First-principles data

| Crystal | Theory | Remark | Minimum energy thermochemically required for the reaction at 0 K [eV] |
|---|---|---|---|
| the gas-phase dissociative ionization e⁻ + MoOS2 → MoS2 + O⁺ + 2 e⁻ | r²SCAN-D4//ωB97X-D3(BJ) | not checked against measurements | 19.72 |